DFT results

Task: estimate the r2SCAN+rVV10 result for BrGeSe (space group C2/m).
Answer: average electron effective mass 0.47 m_0

Q: What does r2SCAN+rVV10 give for BSe₃Te₄Y₈ (space group R3̄m)?
A: The N(EF) including spin-orbit coupling is 0.34 per eV per atom.

Task: estimate the r2SCAN result for ordered HfGa₀.₇₅Al₀.₂₅ (space group Pmm2).
Answer: unscreened plasma energy of the conduction electrons 4.25 eV, lowest bare plasma energy over all polarisations 3.14 eV, lowest plasmon frequency 15.42 eV, plasmonic quality factor −ε1/ε2 at 633 nm 0.03, absorptance averaged over the solar spectrum in the opaque limit 48 % and visible light transmittance of a 10 nm film 37 %

Task: estimate the HSE06 result for Y2In2SeS3 (space group P3m1).
Answer: calculated band-gap energy 1.36 eV

Task: estimate the r2SCAN result for Ga₈Ir₂Mn (space group C2/m).
Answer: occupation n_3d per Mn atom 6.0, normalized first moment of the occupied Mn 3d projected density of states about EF -2.19 eV, occupation n_5d per Ir atom 8.0, normalized first moment of the occupied Ir 5d projected density of states about EF -3.32 eV, occupation n_4s per Ga atom 1.1 and normalized first moment of the occupied Ga 4s projected density of states about EF -6.56 eV

Q: What does r2SCAN+rVV10 give for Bi₃Pt₄SbSr₂ (space group P4̄m2)?
A: The hyperbolic window width is 0.00 eV and the avg. Im ε_inter for λ from 800 to 2500 nm is 32.

Q: What does r2SCAN+U give for FeNiO₆Si₂ (space group C2/c)?
A: The ΔHf is -2.43 eV per atom.

Task: estimate the r2SCAN result for SrPd5As3 (space group Cmcm).
Answer: average volume of strontium atoms by Bader partitioning 19.9 Å3, average volume of palladium atoms by Bader partitioning 18.0 Å3 and average volume of arsenic atoms by Bader partitioning 18.9 Å3

Task: estimate the r2SCAN+U+rVV10 result for Cu₃F₁₂NpRb₂ (space group C2).
Answer: energy above the hull (EAH) 68 meV per atom, crystallographic density Dx 4.95 g/cm^3 and ΔEf with SOC -2.707 eV per atom

Task: estimate the r2SCAN result for B₂Fe₅Ge (space group I4/mcm).
Answer: intraband plasma frequency 3.61 eV, root-mean-square Fermi velocity 3.37 ×10⁵ m/s, ρ0 × λ 15.2 ×10⁻¹⁶ Ω m², smallest principal plasma frequency 3.55 eV, maximum Drude plasma frequency 3.64 eV and ρλ product along the best axis 14.0 ×10⁻¹⁶ Ω m²

Task: estimate the r2SCAN result for LaRuScSi₂ (space group I4̄m2).
Answer: occupation n_4d per Ru atom 7.5, normalized first moment of the occupied Ru 4d projected density of states about EF -1.91 eV, occupation n_3p per Si atom 3.0 and normalized first moment of the occupied Si 3p projected density of states about EF -2.65 eV

Q: What does r2SCAN+U give for BaMgVF6 (space group P-31c)?
A: The depth of the other spin channel's band edge below the valence band maximum is 5.19 eV and the width of the fully spin-polarized energy window above the CBM is 0.20 eV.